* m-hafnium oxide, Vac_O–Lu_Hf, minimum-energy configuration at every charge state: DFT-HSE06 (remark: not checked against measurements) relaxation volume ΔV_rel of the 0 charge state 2.6 Å³
* β-silicon nitride, Al_Si–Al_Si, minimum-energy configuration at every charge state: DD-r²SCAN (remark: not checked against measurements) relaxation volume ΔV_rel of the 0 charge state 6.7 Å³, slope of the defect formation energy versus biaxial strain in the (001) plane (tensile positive) for charge state 0 -318 meV/%, strain derivative of the defect formation energy for uniaxial stress along [100] (tensile strain positive), charge state 0, minimum over defect orientations -118 meV/%, maximum ∂E_form/∂ε over orientations, uniaxial tension along [100] with lateral relaxation, charge state 0 -74 meV/%
* monoclinic gallium oxide, Zr_Ga–Ca_Ga, minimum-energy configuration at every charge state: DFT-r2SCAN (remark: not checked against measurements) relaxation volume ΔV_rel of the 0 charge state 21.0 Å³, slope of the defect formation energy versus biaxial strain in the (001) plane (tensile positive) for charge state 0 -345 meV/%, dE_f/dε (uniaxial stress ∥ [100], tensile ε > 0, q = 0) -74 meV/%
* α-alumina, Zr_Al–Si_Al, minimum-energy configuration at every charge state: DFT-HSE06 (remark: the pair may not be bound; not checked against measurements) Ω_rel for q = +2 with E_F at the valence-band maximum 8.3 Å³, relaxation volume of the defect with charge +2, electron chemical potential at the CBM 24.8 Å³, strain derivative of the defect formation energy, dE_f/dε, for biaxial tension in the (001) plane, q = +2, E_F at the VBM -82 meV/%, minimum ∂E_form/∂ε over orientations, uniaxial tension along [100] with lateral relaxation, charge state +2, Fermi level at E_v -30 meV/%, maximum strain derivative of the defect formation energy over orientations, uniaxial tension along [100], charge state +2, Fermi level at the VBM -27 meV/%
* tetragonal hafnium silicate (HfSiO4) (#141), H_i–Si_Hf, minimum-energy configuration at every charge state: DD-r²SCAN (remark: not checked against measurements) Ω_rel for q = -1 with E_F at the valence-band maximum 8.7 Å³, relaxation volume of the defect with charge -1, electron chemical potential at the CBM 4.8 Å³, strain derivative of the defect formation energy, dE_f/dε, for biaxial tension in the (001) plane, q = -1, E_F at the VBM -195 meV/%, minimum ∂E_form/∂ε over orientations, uniaxial tension along [100] with lateral relaxation, charge state -1, Fermi level at E_v -120 meV/%, maximum strain derivative of the defect formation energy over orientations, uniaxial tension along [100], charge state -1, Fermi level at the VBM -65 meV/%
* argutite (germanium dioxide), Al_Ge–Al_Ge, minimum-energy configuration at every charge state: DFT-r2SCAN (remark: the pair may not be bound; not checked against measurements) Ω_rel for q = -2 with E_F at the valence-band maximum 0.5 Å³, relaxation volume of the defect with charge -2, electron chemical potential at the CBM -16.0 Å³, strain derivative of the defect formation energy, dE_f/dε, for biaxial tension in the (001) plane, q = -2, E_F at the VBM -26 meV/%, strain derivative of the defect formation energy under uniaxial tension along [100], charge state -2, Fermi level at the VBM -7 meV/%
* wurtzite AlN (P63mc), C on N's site next to C on N's site, in its lowest form at each charge: DD-r²SCAN (remark: not checked against measurements) relaxation volume ΔV_rel of the 0 charge state 5.5 Å³, slope of the defect formation energy versus biaxial strain in the (001) plane (tensile positive) for charge state 0 -251 meV/%, strain derivative of the defect formation energy for uniaxial stress along [100] (tensile strain positive), charge state 0, minimum over defect orientations -106 meV/%, maximum ∂E_form/∂ε over orientations, uniaxial tension along [100] with lateral relaxation, charge state 0 -81 meV/%
* CuAu-I ordered InGaAs2 (P-4m2), In on As's site, an ordered alloy, in its lowest form at each charge: DFT-HSE06 (remark: not checked against measurements) relaxation volume ΔV_rel of the 0 charge state 11.0 Å³, slope of the defect formation energy versus biaxial strain in the (001) plane (tensile positive) for charge state 0 44 meV/%, min ∂E_form/∂ε for uniaxial stress along tetragonal [100], tension positive, minimum taken over orientations, charge state q = 0 -74 meV/%, upper limit over orientations of the formation energy vs. tensile strain slope, [100] uniaxial stress in the tetragonal setting, charge 0 117 meV/%
* tetragonal tantalum trialuminide (Al3Ta) (#139), Vac_Al–O_i, vacancy at the 2b Wyckoff position of Al, Strukturbericht D0_22: DFT-r2SCAN (remark: probably only metastable against splitting into two defects) defect relaxation volume (256-site supercell) 6.2 Å³, nearest defect atom–Al distance 1.77 Å, separation between the O defect and the vacancy center 2.14 Å, QTAIM charge of the O defect atom -1.71 e
* m-zirconia, Y_Zr–Ge_Zr, minimum-energy configuration at every charge state: DFT-r2SCAN (remark: not checked against measurements) Ω_rel for q = -1 with E_F at the valence-band maximum 4.1 Å³, relaxation volume of the defect with charge -1, electron chemical potential at the CBM 3.9 Å³, strain derivative of the defect formation energy, dE_f/dε, for biaxial tension in the (001) plane, q = -1, E_F at the VBM 50 meV/%, strain derivative of the defect formation energy under uniaxial tension along [100], charge state -1, Fermi level at the VBM -56 meV/%
* 4H-silicon carbide, O_C–Mg_Si, minimum-energy configuration at every charge state: DFT-r2SCAN (remark: not checked against measurements) relaxation volume ΔV_rel of the 0 charge state 4.2 Å³, slope of the defect formation energy versus biaxial strain in the (001) plane (tensile positive) for charge state 0 -133 meV/%, strain derivative of the defect formation energy for uniaxial stress along [100] (tensile strain positive), charge state 0, minimum over defect orientations -55 meV/%, maximum ∂E_form/∂ε over orientations, uniaxial tension along [100] with lateral relaxation, charge state 0 -49 meV/%
* cubic boron nitride (BN) (#216), Si_B–C_N, minimum-energy configuration at every charge state: DFT-HSE06 (remark: not checked against measurements) relaxation volume ΔV_rel of the 0 charge state 8.4 Å³, slope of the defect formation energy versus biaxial strain in the (001) plane (tensile positive) for charge state 0 -332 meV/%, strain derivative of the defect formation energy for uniaxial stress along [110] (tensile strain positive), charge state 0, minimum over defect orientations -170 meV/%, maximum ∂E_form/∂ε over orientations, uniaxial tension along [110] with lateral relaxation, charge state 0 -165 meV/%
* cubic scandium oxide (#206), Zr_Sc–Zr_Sc, minimum-energy configuration at every charge state: DFT-HSE06 (remark: the pair may not be bound; not checked against measurements) Ω_rel for q = +2 with E_F at the valence-band maximum 4.1 Å³, relaxation volume of the defect with charge +2, electron chemical potential at the CBM 6.8 Å³, minimum dE_f/dε over defect orientations for biaxial tensile strain in the (001) plane, q = +2, E_F at the VBM -56 meV/%, (dE_f/dε_∥)_max over orientations, (001) biaxial strain, tension positive, q = +2, E_F = E_VBM -50 meV/%, minimum ∂E_form/∂ε over orientations, uniaxial tension along [110] with lateral relaxation, charge state +2, Fermi level at E_v -22 meV/%, maximum strain derivative of the defect formation energy over orientations, uniaxial tension along [110], charge state +2, Fermi level at the VBM -18 meV/%
* cubic carbon (C) (#227), Fe_C defect, minimum-energy configuration at every charge state: DFT-r2SCAN Ω_rel for q = +1 with E_F at the valence-band maximum 8.2 Å³, relaxation volume of the defect with charge +1, electron chemical potential at the CBM 9.0 Å³, minimum dE_f/dε over defect orientations for biaxial tensile strain in the (001) plane, q = +1, E_F at the VBM -431 meV/%, (dE_f/dε_∥)_max over orientations, (001) biaxial strain, tension positive, q = +1, E_F = E_VBM -376 meV/%, minimum ∂E_form/∂ε over orientations, uniaxial tension along [110] with lateral relaxation, charge state +1, Fermi level at E_v -213 meV/%, maximum strain derivative of the defect formation energy over orientations, uniaxial tension along [110], charge state +1, Fermi level at the VBM -186 meV/%
* rhombohedral LaAlO3 (R-3c), interstitial S, in the lowest form on its migration path: DFT-PBEsol (remark: rough, as the host's stress is far from linear; a rival form or path lies close; not checked against measurements) Ω_rel for q = +2 with E_F at the valence-band maximum 21.0 Å³, relaxation volume of the defect with charge +2, electron chemical potential at the CBM 18.7 Å³
* alpha-gallium nitride, Mg_Ga–Ge_Ga, minimum-energy configuration at every charge state: DD-r²SCAN (remark: not checked against measurements) relaxation volume ΔV_rel of the 0 charge state 1.5 Å³, slope of the defect formation energy versus biaxial strain in the (001) plane (tensile positive) for charge state 0 -46 meV/%, strain derivative of the defect formation energy for uniaxial stress along [100] (tensile strain positive), charge state 0, minimum over defect orientations -22 meV/%, maximum ∂E_form/∂ε over orientations, uniaxial tension along [100] with lateral relaxation, charge state 0 -12 meV/%
* cubic Y2O3 (Ia-3), interstitial Ti, in the lowest form on its migration path: DFT-r2SCAN (remark: not checked against measurements) Ω_rel for q = +2 with E_F at the valence-band maximum 9.1 Å³, relaxation volume of the defect with charge +2, electron chemical potential at the CBM 17.8 Å³
* cubic aluminum arsenide, Ni_Al defect, minimum-energy configuration at every charge state: DD-r²SCAN (remark: not checked against measurements) Ω_rel for q = -1 with E_F at the valence-band maximum -2.1 Å³, relaxation volume of the defect with charge -1, electron chemical potential at the CBM 0.8 Å³, strain derivative of the defect formation energy, dE_f/dε, for biaxial tension in the (001) plane, q = -1, E_F at the VBM 11 meV/%, minimum ∂E_form/∂ε over orientations, uniaxial tension along [110] with lateral relaxation, charge state -1, Fermi level at E_v -7 meV/%, maximum strain derivative of the defect formation energy over orientations, uniaxial tension along [110], charge state -1, Fermi level at the VBM 18 meV/%
* bcc niobium, Ir_Nb defect: DFT-PBEsol (remark: this method missed its lab check) relaxation volume -5.1 Å³
* diamond-cubic Ge (Fd-3m), As on Ge's site next to Bi on Ge's site, in its lowest form at each charge: DD-r²SCAN relaxation volume ΔV_rel of the 0 charge state 17.5 Å³, slope of the defect formation energy versus biaxial strain in the (001) plane (tensile positive) for charge state 0 -105 meV/%, strain derivative of the defect formation energy for uniaxial stress along [110] (tensile strain positive), charge state 0, minimum over defect orientations -67 meV/%, maximum ∂E_form/∂ε over orientations, uniaxial tension along [110] with lateral relaxation, charge state 0 -36 meV/%
* ordered Hf0.5Zr0.5O2 (#7), Y_Zr–N_O, ordered alloy, lowest-energy configuration for each charge state: DFT-HSE06 (remark: not checked against measurements) Ω_rel for q = +2 with E_F at the valence-band maximum 11.9 Å³, relaxation volume of the defect with charge +2, electron chemical potential at the CBM 15.4 Å³, strain derivative of the defect formation energy, dE_f/dε, for biaxial tension in the (001) plane, q = +2, E_F at the VBM -247 meV/%, strain derivative of the defect formation energy under uniaxial tension along [100], charge state +2, Fermi level at the VBM -51 meV/%
* alpha-quartz silica (#154), Vac_Si–P_Si, minimum-energy configuration at every charge state: DD-r²SCAN (remark: depends on the cell's size; not checked against measurements) relaxation volume ΔV_rel of the 0 charge state -10.5 Å³
* cubic trimolybdenum silicide (Mo3Si) (#223), He_i migration, at the highest-energy saddle point for 3D diffusion, He coordinated by 3 Mo and 1 Si: DFT-r2SCAN (remark: rough, from a coarse k-mesh) relaxation volume 7.5 Å³
* diamond cubic silicon, Sn_Si–Au_Si, minimum-energy configuration at every charge state: DFT-r2SCAN (remark: the spin is unsure) Ω_rel for q = +1 with E_F at the valence-band maximum 13.8 Å³, relaxation volume of the defect with charge +1, electron chemical potential at the CBM 11.0 Å³, minimum dE_f/dε over defect orientations for biaxial tensile strain in the (001) plane, q = +1, E_F at the VBM -164 meV/%, (dE_f/dε_∥)_max over orientations, (001) biaxial strain, tension positive, q = +1, E_F = E_VBM 10 meV/%, minimum ∂E_form/∂ε over orientations, uniaxial tension along [110] with lateral relaxation, charge state +1, Fermi level at E_v -128 meV/%, maximum strain derivative of the defect formation energy over orientations, uniaxial tension along [110], charge state +1, Fermi level at the VBM 15 meV/%